Simulation summary

- Be2SnSiSb2As2 (P1): r2SCAN meta-GGA electron effective mass m* 0.28 m_e
- Ca2MgAsSb (Cmc21): AK13 electron effective mass m* 0.42 m_e
- Li3AcBi2 (P-3m1): r2SCAN meta-GGA electron effective mass m* 0.29 m_e
- InGa3Te2Se2 (Cm): DFT-LDA electron effective mass m* 0.12 m_e